With r2SCAN meta-GGA, we obtain for Co replacing Si at the (011) twin boundary in C54-phase TiSi2 (substituting for Si 2.0 Å from the boundary plane, one solute atom per 1.13 nm², with a the shortest axis and c the longest) (remark: not checked against measurements) an E_seg relative to a substitutional site in bulk TiSi2 (negative if bound) of -0.28 eV.